Computed values

When PtSn4 (space group P4/nbm) is calculated with r2SCAN, the lightness (L*) is 87, the a* coordinate in CIELAB color space is 0.00, the b* is 2 and the CIE 1976 a,b chroma is 2.
We ran r2SCAN on VNi9Al2 (space group P4/mmm) and found that its lightness (L*) is 86, its a* coordinate in CIELAB color space is -2, its b* is 2 and its CIE 1976 a,b chroma is 3.
When Si-III is calculated with r2SCAN, the lightness (L*) is 75, the a* coordinate in CIELAB color space is -1, the b* is -7 and the CIE 1976 a,b chroma is 7.
When Sc3Pd (space group Immm) is calculated with r2SCAN, the lightness (L*) is 77, the a* coordinate in CIELAB color space is -1, the b* is 7 and the CIE 1976 a,b chroma is 7.
When Fe₂B₃ (space group P6₃/mmc) is calculated with r2SCAN, the lightness (L*) is 76, the a* coordinate in CIELAB color space is 2, the b* is 5 and the CIE 1976 a,b chroma is 6.
We ran r2SCAN on ThMn₂Si₂ (space group I4/mmm) and found that its lightness (L*) is 77, its a* coordinate in CIELAB color space is 3, its b* is 3 and its CIE 1976 a,b chroma is 5.
When Sc6SbS5 (space group C2/m) is calculated with r2SCAN, the lightness (L*) is 56, the a* coordinate in CIELAB color space is 17, the b* is -4 and the CIE 1976 a,b chroma is 17.
We ran r2SCAN on CeZnGe (space group P63/mmc) and found that its lightness (L*) is 75, its a* coordinate in CIELAB color space is 2, its b* is 1 and its CIE 1976 a,b chroma is 3.
When Ti₃Pd₁₂Zn (space group P4/mmm) is calculated with r2SCAN, the lightness (L*) is 84, the a* coordinate in CIELAB color space is 4, the b* is 3 and the CIE 1976 a,b chroma is 5.
When Hf₂VCr₃ (space group R3̄m) is calculated with r2SCAN, the lightness (L*) is 82, the a* coordinate in CIELAB color space is 2, the b* is 3 and the CIE 1976 a,b chroma is 4.
When La6CuAu5 (space group Immm) is calculated with r2SCAN, the lightness (L*) is 84, the a* coordinate in CIELAB color space is -10, the b* is 18 and the CIE 1976 a,b chroma is 21.
We ran r2SCAN on Sr2Pd3GaAl4 (space group P-4m2) and found that its lightness (L*) is 88, its a* coordinate in CIELAB color space is -4, its b* is 8 and its CIE 1976 a,b chroma is 9.
We ran r2SCAN on Y₃NiPd₂In₃ (space group P6̄2m) and found that its lightness (L*) is 77, its a* coordinate in CIELAB color space is -4, its b* is 4 and its CIE 1976 a,b chroma is 6.
When Ca₂RhAu (space group P4/mmm) is calculated with r2SCAN, the lightness (L*) is 83, the a* coordinate in CIELAB color space is -1, the b* is 7 and the CIE 1976 a,b chroma is 7.
We ran r2SCAN on CrMnAs2 (space group P-3m1) and found that its lightness (L*) is 73, its a* coordinate in CIELAB color space is 1, its b* is 3 and its CIE 1976 a,b chroma is 3.
We ran r2SCAN on SrAg₂GaS₄ (space group I4̄2m) and found that its lightness (L*) is 49, its a* coordinate in CIELAB color space is -2, its b* is -2 and its CIE 1976 a,b chroma is 3.
When Zr₃CoRu₂ (space group P4/mmm) is calculated with r2SCAN, the lightness (L*) is 76, the a* coordinate in CIELAB color space is 0.00, the b* is 0.00 and the CIE 1976 a,b chroma is 0.00.
When Mg₆Rh₂Ag (space group P4₂/mnm) is calculated with r2SCAN, the lightness (L*) is 78, the a* coordinate in CIELAB color space is 3, the b* is -1 and the CIE 1976 a,b chroma is 3.
When MnNi₅ (space group P6̄2m) is calculated with r2SCAN, the lightness (L*) is 83, the a* coordinate in CIELAB color space is 3, the b* is 6 and the CIE 1976 a,b chroma is 7.
When Ti₂Pd₃Au₄ (space group C2/m) is calculated with r2SCAN, the lightness (L*) is 80, the a* coordinate in CIELAB color space is 0.00, the b* is -5 and the CIE 1976 a,b chroma is 5.
We ran r2SCAN on FeRh₂Pt (space group P4/mmm) and found that its lightness (L*) is 89, its a* coordinate in CIELAB color space is -2, its b* is 2 and its CIE 1976 a,b chroma is 2.
We ran r2SCAN on Ca3PdAg2 (space group Cmmm) and found that its lightness (L*) is 88, its a* coordinate in CIELAB color space is -2, its b* is 16 and its CIE 1976 a,b chroma is 16.
We ran r2SCAN on Ca₂NiZn₂ (space group C2/m) and found that its lightness (L*) is 83, its a* coordinate in CIELAB color space is 0.00, its b* is -1 and its CIE 1976 a,b chroma is 1.
When Hf₄MoC₃N₂ (space group R3̄m) is calculated with r2SCAN, the lightness (L*) is 70, the a* coordinate in CIELAB color space is 15, the b* is 11 and the CIE 1976 a,b chroma is 18.
When Na₂ZrOsO₆ (space group Fm3̄m) is calculated with r2SCAN, the lightness (L*) is 46, the a* coordinate in CIELAB color space is -7, the b* is -20 and the CIE 1976 a,b chroma is 22.
When La3IrIn (space group Cmmm) is calculated with r2SCAN, the lightness (L*) is 77, the a* coordinate in CIELAB color space is -1, the b* is 4 and the CIE 1976 a,b chroma is 4.
When CaCuAuP (space group P4/nmm) is calculated with r2SCAN, the lightness (L*) is 70, the a* coordinate in CIELAB color space is -1, the b* is 6 and the CIE 1976 a,b chroma is 6.
When CaAg₂Sn (space group Fm3̄m) is calculated with r2SCAN, the lightness (L*) is 87, the a* coordinate in CIELAB color space is -5, the b* is 3 and the CIE 1976 a,b chroma is 6.
When Y3Co2Pd (space group P4/mmm) is calculated with r2SCAN, the lightness (L*) is 75, the a* coordinate in CIELAB color space is -1, the b* is 4 and the CIE 1976 a,b chroma is 4.
When ScZr6Zn (space group Amm2) is calculated with r2SCAN, the lightness (L*) is 81, the a* coordinate in CIELAB color space is 1, the b* is 1 and the CIE 1976 a,b chroma is 2.
We ran r2SCAN on Ti₃AuC (space group Cmcm) and found that its lightness (L*) is 76, its a* coordinate in CIELAB color space is 2, its b* is 7 and its CIE 1976 a,b chroma is 7.
When IrZn6 (space group Cmmm) is calculated with r2SCAN, the lightness (L*) is 73, the a* coordinate in CIELAB color space is 2, the b* is -1 and the CIE 1976 a,b chroma is 2.